| formula | symmetry | case | theory | remark | electron effective mass [m_e] |
|---|---|---|---|---|---|
| Pb3MgSe4 | P-43m, #215 | - | LDA | - | 0.37 |
| Ta2Ca2O7 | Fd-3m, #227 | uniaxial strain ∥ [111]: -1.6% | PBEsol | - | 0.68 |
| β-quartz GeO2 | - | - | rev-vdW-DF2 | - | 0.38 |
| CdBAsO5 | P3121 | - | r2SCAN | - | 0.34 |
| Cd2KCsAs2 | P3m1, #156 | - | HSE06 | doubtful: the gap is so narrow that the bands may be inverted | 0.05 |
| C6H4S4 | P-1, #2 | pressurized to 0.5 GPa | rVV10 | doubtful | 2.86 |
| CsGeN | P4/nmm | - | HSE06 | doubtful: the cells may differ in a second way, such as a distortion that only some of them made, so their differences needn't come from the stated change | 2.41 |
| CsCoS2 | R3m | - | HSE06 | doubtful | 0.53 |
| Zr2SnSe6 | C2/m | - | rev-vdW-DF2 | doubtful: the gap is so narrow that the bands may be inverted | 0.45 |
| Ba2YBiO2Te3 | Cm | - | r2SCAN | doubtful | 1.15 |
| orthorhombic BaSiO3 | - | - | r2SCAN | - | 0.44 |
| C2H9N11O8 | C2/c | at 0.5 GPa | LDA | doubtful | 5.52 |
| Cs2SiS3 | C2/m | - | HSE06 | - | 1.38 |
| PtHf2S6 | C2/m, #12 | pressurized to 6 GPa | rVV10 | doubtful | 0.44 |
| chalcopyrite AlCuSe2 | - | (100) plane strained biaxially by +1.5% | r2SCAN | - | 0.15 |
| In2NaBr3 | Immm, #71 | - | LDA | - | 0.38 |
| SnMgO3 | R32, #155 | - | PBEsol | - | 0.26 |
| Sn2PbZnO6 | R3, #146 | - | LDA | - | 0.49 |
| Ge4SSe3 | Pm | -1% uniaxial strain along [010] | r2SCAN+rVV10 | - | 0.27 |
| PbZn3S2Se2 | Pmm2 | - | HSE12s | - | 0.46 |
| AlO | Imm2 | - | vdW-DF2 | - | 0.83 |
| V2Ag3LiK2O8 | P-4, #81 | (001) plane strained biaxially by +2% | r2SCAN | - | 1.02 |
| TiBr2I2 | Cmmm, #65 | [001]–[100] shear strain: +3.6% | rev-vdW-DF2 | doubtful: the gap is so narrow that the bands may be inverted | 0.42 |
| YGaIn4N6 | P3, #143 | - | r2SCAN | - | 0.14 |
| GaAl3NPAs2 | Cm, #8 | - | LAK | - | 0.23 |
| LiGe2P3 | Imm2, #44 | - | HSE06 | - | 0.23 |
| AuCs3Ge4 | Pmmn, #59 | (001) plane strained biaxially by -1.2% | r2SCAN | - | 0.69 |
| Tl4AsP3S8Se8 | C2 | on the lattice of In4AsP3S8Se8 | r2SCAN | doubtful | 0.27 |
| Sn2CaO5 | C2/c, #15 | - | PBEsol+D3 | - | 0.28 |
| K2O | P4_2/mnm, #136 | - | LDA | - | 0.36 |
| Cd4SrBaO6 | C2/m, #12 | - | r2SCAN | - | 0.25 |
| wolframite-type TaInO4 | - | (010) plane strained biaxially by -1% | mBJ | - | 1.22 |